DFT results

Formula  Space group  System  Theory  Remark  Result
Cu3CS4  I-42m  +0.5% uniaxial strain along [001]  r2SCAN  doubtful: the average over energy may be far from the value at the Fermi level itself, and can even change the other way  DOS within ~0.2 eV of E_F 0.628 states/eV per atom
Ga4NAs2Sb  R3m, No. 160  -  AM05  -  DOS within ~0.2 eV of E_F 0.122 states/eV per atom
Fe4AlSi3  P4/mmm  -  PBEsol  -  DOS within ~0.2 eV of E_F 0.446 states/eV per atom
Nb2MnRu3  P4/mmm, No. 123  -  WC  not the ground state  DOS within ~0.2 eV of E_F 0.659 states/eV per atom; spin polarization ratio near the Fermi energy 13.01 %; largest local magnetic moment (spin contribution) 3.430 Bohr magnetons